Simulation summary

1. lanthanum copper phosphide LaCu₂P₂ (I4/mmm): HSEsol (remark: without LO-TO splitting) highest optical phonon frequency at Γ 274 cm-1
2. sodium lanthanum telluride NaLaTe₂ (R3̄m): rev-vdW-DF2 hole conductivity effective mass (directional harmonic mean) 0.834 m0
3. HfTiW₄ intermetallic (F4̄3m): PET-OMat-S (machine-learned potential) Γ-point frequency of the computational cell's topmost phonon branch 280.2 cm-1
4. InGa₃P₂Sb₂ (P4̄m2), -1% biaxial strain in the (001) plane: PET-MAD-S 1.6 (machine-learned potential) cell volume per atom 25.5 Å³ per atom
5. barium palladium telluride BaPdTe₂ (I4̄m2): HSE06 calculated band gap Eg 0.00 eV
6. SnGeSi₄ (P3m1), +1.6% uniaxial strain along [0001], other dimensions held: HSE06 (remark: doubtful) calculated Eg (direct) 0.519 eV
7. silver aluminum fluoride Ag₂AlF₅ (Immm): GGA-PBEsol cell volume per atom 12.8 Å³ per atom
8. Ti2N2Se (P-3m1), on the lattice of Hf2N2Se: r²SCAN calculated band gap Eg 0.00 eV